- amorphous InZnO_x (In/Zn = 1/2), metal atom (of those within 4 Å) whose 1s level changes most at an O vacancy (charge +2): HSE06 ΔSCF on r2SCAN geometries (remark: not checked against measurements; a learned potential made the glass; without the cell's charged background, about 0.2 eV higher per unit of positive charge; some sites include a lasting rearrangement of the glass) core-level Zn 2p binding-energy shift (relative to its element's mean in the defect-free film, mean over 4 sites where that is Zn) 0.80 eV, core-level Zn 2p binding-energy shift (relative to its element's mean in the defect-free film, lowest of 4 sites where that is Zn) 0.60 eV, core-level Zn 2p binding-energy shift (relative to its element's mean in the defect-free film, highest of 4 sites where that is Zn) 1.16 eV
- wurtzite ZnO, complex formed by substitutional Sn on the Zn site and an O monovacancy, charge +2, atom: Zn with 3 O at 1.90 to 1.92 Å, 2.2 Å from the defect: PBEsol ΔSCF on r2SCAN geometries (remark: such values missed their lab check, which had only other elements) core-level Zn 2p binding-energy shift (relative to the perfect crystal) 1.38 eV
- Al2O3 on InGaZn4O7 (both amorphous), Zn atom (bonded to 1 H at 1.70 Å and 3 O at 1.94 to 2.12 Å; bonded to the added H; 0.4 Å into the amorphous InGaZn4O7 from the interface) at an O vacancy with added 2 H (charge +2; 1.2 Å into the amorphous Al2O3 from the interface) in a stack: HSE06 ΔSCF (remark: atoms' shifts narrowly missed their lab check; one small model of the interface; includes a wider rearrangement of the stack) core-level Zn 2p binding-energy shift (relative to the mean line inside the amorphous InGaZn4O7 without the defect) 1.14 eV
- am-InGaZnO4, Zn atom (neighbours O at 1.96, 2.08 and 2.12 Å; H at 1.62 Å; nearest metal Zn at 2.88 Å; 1.62 Å from the defect) at an O vacancy holding one H (charge -1; as H on metal; the missing O was bonded to 1 In, 1 Ga and 1 Zn; nearest metals Ga at 1.4 Å, In at 1.7 Å, Zn at 2.2 Å, Zn at 3.3 Å and In at 3.5 Å): HSE06 ΔSCF on r2SCAN geometries (remark: not checked against measurements; a learned potential made the glass; metals trap two of the electrons, and in HSE06 such forms are almost never as stable as charge +1; without the cell's charged background, about 0.2 eV higher per unit of positive charge) core-level Zn 2p binding-energy shift (relative to its element's mean in the defect-free film) 0.01 eV
- a-In–Ga–Zn–O with cation ratio In:Ga:Zn = 5:1:6, Zn atom (with a share of the trapped electrons; neighbours O at 1.91, 2.00 and 2.04 Å; nearest metal In at 2.65 Å; 2.9 Å from the defect) at interstitial H (charge -1; as a hydroxyl; nearest metals Zn at 2.5 Å, In at 2.6 Å, In at 2.6 Å, Ga at 2.7 Å and Zn at 2.9 Å): r2SCAN ΔSCF (remark: not checked against measurements; a learned potential made the glass; it may ionize in a larger cell; metals trap two of the electrons, and in HSE06 such forms are almost never as stable as charge +1; without the cell's charged background, about 0.2 eV higher per unit of positive charge) core-level Zn 2p binding-energy shift (relative to its element's mean in the defect-free film) -0.53 eV
- amorphous In-Ga-Zn oxide (In:Ga:Zn = 3:1:2), Zn atom (neighbours O at 1.94, 2.03 and 2.03 Å; H at 1.65 Å; nearest metal In at 3.06 Å; 1.65 Å from the defect) at interstitial H (charge -1; as H on metal; nearest metals Zn at 1.7 Å, Zn at 1.7 Å, In at 3.0 Å, In at 3.2 Å and Ga at 3.3 Å): r2SCAN ΔSCF (remark: not checked against measurements; a learned potential made the glass; the structure isn't a minimum in HSE06; usually not the lowest form at this charge; includes a lasting rearrangement of the glass; without the cell's charged background, about 0.2 eV higher per unit of positive charge) core-level Zn 2p binding-energy shift (relative to its element's mean in the defect-free film) 0.03 eV
- a-In–Ga–Zn–O with cation ratio In:Ga:Zn = 1:3:2, Zn atom (neighbours O at 2.01, 2.01, 2.09, 2.10 and 2.21 Å; nearest metal Ga at 2.88 Å; 2.74 Å from the defect) at an O vacancy (charge +2; the missing O was bonded to 2 In and 1 Zn; nearest metals In at 2.2 Å, In at 2.5 Å, Zn at 2.7 Å, Ga at 3.4 Å and Ga at 3.5 Å): HSE06 ΔSCF on r2SCAN geometries (remark: not checked against measurements; a learned potential made the glass; includes a lasting rearrangement of the glass; without the cell's charged background, about 0.2 eV higher per unit of positive charge) core-level Zn 2p binding-energy shift (relative to its element's mean in the defect-free film) 0.33 eV
- amorphous In-Ga-Zn oxide (In:Ga:Zn = 3:2:1), Zn atom (neighbours O at 1.94, 1.99, 2.03 and 2.03 Å; nearest metal Ga at 3.02 Å; 2.9 Å from the defect) at an O vacancy (charge +2; the missing O was bonded to 3 In and 1 Ga; nearest metals Ga at 2.1 Å, In at 2.3 Å, In at 2.4 Å, In at 2.8 Å and Zn at 2.9 Å): HSE06 ΔSCF on r2SCAN geometries (remark: not checked against measurements; a learned potential made the glass; includes a lasting rearrangement of the glass; without the cell's charged background, about 0.2 eV higher per unit of positive charge) core-level Zn 2p binding-energy shift (relative to its element's mean in the defect-free film) -0.01 eV
- amorphous GaZnO_x (Ga/Zn = 1/1), Zn atom (neighbours O at 1.92, 1.95 and 1.96 Å; H at 1.63 Å; nearest metal Zn at 2.99 Å; 1.63 Å from the defect) at an O vacancy holding two H (charge +2; as one H on metal and a hydroxyl; the missing O was bonded to 2 Ga and 1 Zn; nearest metals Ga at 1.7 Å, Ga at 2.1 Å, Zn at 2.2 Å, Zn at 3.3 Å and Zn at 3.5 Å): LAK ΔSCF on r2SCAN geometries (remark: not checked against measurements; a learned potential made the glass; without the cell's charged background, about 0.2 eV higher per unit of positive charge) core-level Zn 2p binding-energy shift (relative to its element's mean in the defect-free film) 0.50 eV
- a-In–Ga–Zn–O with cation ratio In:Ga:Zn = 2:2:1, Zn atom (neighbours O at 1.95, 1.97, 1.97 and 2.02 Å; nearest metal Ga at 2.94 Å), quenched, defect-free, sample ID 7: LAK ΔSCF on r2SCAN geometries (remark: not checked against measurements; a learned potential made the glass) core-level Zn 2p binding-energy shift (relative to its element's mean in the defect-free film) -0.05 eV
- wurtzite GaN [P63mc, #186], complex formed by substitutional Zn on the Ga site and a N monovacancy, charge +2, atom: Zn with 3 N at 1.93 to 1.94 Å, part of the defect: r2SCAN ΔSCF (remark: such values missed their lab check, which had only other elements) core-level Zn 2p binding-energy shift (relative to Zn on Ga's site at charge -1) 2.06 eV, initial-state part of the Zn 2p shift (relative to Zn on Ga's site at charge -1) 2.23 eV, final-state (screening) part of the Zn 2p shift (relative to Zn on Ga's site at charge -1) -0.17 eV
- amorphous In-Zn oxide (In:Zn = 1:5), Zn atom (with a share of the trapped electrons; neighbours O at 1.91, 2.02 and 2.07 Å; nearest metal Zn at 2.58 Å; 1.79 Å from the defect) at an O vacancy (charge 0; the missing O was bonded to 1 In and 3 Zn; nearest metals Zn at 1.7 Å, Zn at 1.8 Å, Zn at 2.1 Å, In at 2.2 Å and Zn at 2.9 Å): HSE06 ΔSCF on r2SCAN geometries (remark: not checked against measurements; a learned potential made the glass; it may ionize in a larger cell) core-level Zn 2p binding-energy shift (relative to its element's mean in the defect-free film) -0.43 eV
- a-In–Ga–Zn–O with cation ratio In:Ga:Zn = 3:1:1, Zn atom (neighbours O at 2.00, 2.03 and 2.04 Å; H at 1.70 Å; nearest metal Zn at 3.08 Å; 1.7 Å from the defect) at an O vacancy holding two H (charge 0; as two H on metals; the missing O was bonded to 1 In and 3 Zn; nearest metals Zn at 1.9 Å, Zn at 2.1 Å, In at 2.1 Å, Zn at 2.8 Å and Zn at 3.3 Å): HSE06 ΔSCF on r2SCAN geometries (remark: not checked against measurements; a learned potential made the glass) core-level Zn 2p binding-energy shift (relative to its element's mean in the defect-free film) 0.28 eV
- amorphous In-Zn oxide (In:Zn = 1:3), Zn atom (neighbours O at 1.99, 1.99 and 1.99 Å; H at 1.62 Å; nearest metal Zn at 2.91 Å; 1.62 Å from the defect) at interstitial H (charge -1; as H on metal; nearest metals Zn at 1.6 Å, Zn at 1.8 Å, In at 2.2 Å, Zn at 2.6 Å and Zn at 3.4 Å): LAK ΔSCF on r2SCAN geometries (remark: not checked against measurements; a learned potential made the glass; usually not the lowest form at this charge; includes a lasting rearrangement of the glass; without the cell's charged background, about 0.2 eV higher per unit of positive charge) core-level Zn 2p binding-energy shift (relative to its element's mean in the defect-free film) 0.29 eV
- a-In–Ga–Zn–O with cation ratio In:Ga:Zn = 1:1:4, Zn atom (with a share of the trapped electrons; neighbours O at 1.94, 2.02 and 2.26 Å; nearest metal Ga at 2.62 Å; 1.51 Å from the defect) at an O vacancy (charge 0; the missing O was bonded to 1 In, 1 Ga and 1 Zn; nearest metals Ga at 1.4 Å, Zn at 1.5 Å, In at 2.8 Å, Ga at 3.3 Å and Zn at 3.5 Å): r2SCAN ΔSCF (remark: not checked against measurements; a learned potential made the glass) core-level Zn 2p binding-energy shift (relative to its element's mean in the defect-free film) -0.04 eV
- amorphous InZnO_x (In/Zn = 2/1), Zn atom (neighbours O at 1.93, 2.02 and 2.03 Å; H at 1.63 Å; nearest metal Zn at 2.88 Å; 1.63 Å from the defect) at interstitial H (charge -1; as H on metal; nearest metals Zn at 1.6 Å, In at 2.1 Å, In at 3.1 Å, In at 3.6 Å and Zn at 3.6 Å): HSE06 ΔSCF on r2SCAN geometries (remark: not checked against measurements; a learned potential made the glass; usually not the lowest form at this charge; without the cell's charged background, about 0.2 eV higher per unit of positive charge) core-level Zn 2p binding-energy shift (relative to its element's mean in the defect-free film) -0.16 eV
- amorphous In-Ga-Zn oxide (In:Ga:Zn = 1:1:2), Zn atom (neighbours O at 1.91, 1.97, 1.99 and 2.04 Å; nearest metal Zn at 3.06 Å; 2.42 Å from the defect) at interstitial H (charge +1; as a hydroxyl; nearest metals Ga at 2.3 Å, Zn at 2.4 Å, Ga at 2.7 Å, Zn at 2.9 Å and Ga at 3.6 Å): HSE06 ΔSCF on r2SCAN geometries (remark: not checked against measurements; a learned potential made the glass; without the cell's charged background, about 0.2 eV higher per unit of positive charge) core-level Zn 2p binding-energy shift (relative to its element's mean in the defect-free film) -0.28 eV
- diamond cubic Si, complex formed by Al on a lattice site and Zn on a lattice site, charge -1, atom: Zn with 3 Si at 2.32 to 2.33 Å and 1 Al at 2.75 Å, part of the defect: PBEsol ΔSCF on r2SCAN geometries (remark: such values missed their lab check, which had only other elements; one k-point can split like atoms by about 0.3 eV; less sure, as charge may have moved towards the hole) core-level Zn 2p binding-energy shift (relative to Zn on Si's site at charge -2) 0.86 eV
- amorphous GaZnO_x (Ga/Zn = 1/5), Zn atom (with a share of the trapped electrons; neighbours O at 2.07, 2.17 and 2.21 Å; H at 1.74 Å; nearest metal Zn at 2.43 Å; 1.69 Å from the defect) at an O vacancy holding one H (charge -1; as H on metal; the missing O was bonded to 4 Zn; nearest metals Zn at 1.7 Å, Zn at 2.1 Å, Zn at 2.2 Å, Zn at 2.7 Å and Ga at 3.1 Å): LAK ΔSCF on r2SCAN geometries (remark: not checked against measurements; a learned potential made the glass; it may ionize in a larger cell; metals trap two of the electrons, and in HSE06 such forms are almost never as stable as charge +1; without the cell's charged background, about 0.2 eV higher per unit of positive charge) core-level Zn 2p binding-energy shift (relative to its element's mean in the defect-free film) -0.21 eV
- a-In–Ga–Zn–O with cation ratio In:Ga:Zn = 2:1:3, Zn atom (neighbours O at 1.91, 1.94, 2.00 and 2.03 Å; nearest metal Ga at 2.90 Å; 2.27 Å from the defect) at an O vacancy (charge +2; the missing O was bonded to 1 In and 2 Zn; nearest metals Zn at 2.2 Å, Zn at 2.3 Å, In at 2.4 Å, Zn at 3.1 Å and In at 3.1 Å): r2SCAN ΔSCF (remark: not checked against measurements; a learned potential made the glass; without the cell's charged background, about 0.2 eV higher per unit of positive charge) core-level Zn 2p binding-energy shift (relative to its element's mean in the defect-free film) 0.13 eV
- amorphous In-Zn oxide (In:Zn = 5:1), Zn atom (neighbours O at 2.01, 2.09 and 2.13 Å; H at 1.76 and 1.85 Å; nearest metal Zn at 2.88 Å; 1.74 Å from the defect) at an O vacancy holding two H (charge 0; as two H on metals; the missing O was bonded to 4 In and 1 Zn; nearest metals Zn at 1.7 Å, In at 2.4 Å, In at 2.6 Å, In at 2.7 Å and In at 2.7 Å): r2SCAN ΔSCF (remark: not checked against measurements; a learned potential made the glass) core-level Zn 2p binding-energy shift (relative to its element's mean in the defect-free film) 0.35 eV
- alpha-Al2O3 [R-3c, #167], complex formed by substitutional C on the Al site and substitutional Zn on the Al site, charge 0, atom: Zn with 6 O at 1.91 to 2.19 Å, part of the defect: r2SCAN ΔSCF (remark: such values missed their lab check, which had only other elements) core-level Zn 2p binding-energy shift (relative to Zn on Al's site at charge -1) 0.80 eV, initial-state part of the Zn 2p shift (relative to Zn on Al's site at charge -1) 0.81 eV, final-state (screening) part of the Zn 2p shift (relative to Zn on Al's site at charge -1) -0.01 eV
- a-In–Ga–Zn–O with cation ratio In:Ga:Zn = 4:1:1, Zn atom (neighbours O at 1.92, 2.07, 2.10 and 2.22 Å; H at 1.76 Å; nearest metal In at 2.78 Å; 1.64 Å from the defect) at an O vacancy holding one H (charge -1; as H on metal; the missing O was bonded to 3 In and 1 Zn; nearest metals Zn at 1.6 Å, In at 2.1 Å, In at 2.2 Å, In at 3.6 Å and In at 3.7 Å): LAK ΔSCF on r2SCAN geometries (remark: not checked against measurements; a learned potential made the glass; it may ionize in a larger cell; metals trap two of the electrons, and in HSE06 such forms are almost never as stable as charge +1; includes a lasting rearrangement of the glass; without the cell's charged background, about 0.2 eV higher per unit of positive charge) core-level Zn 2p binding-energy shift (relative to its element's mean in the defect-free film) 0.53 eV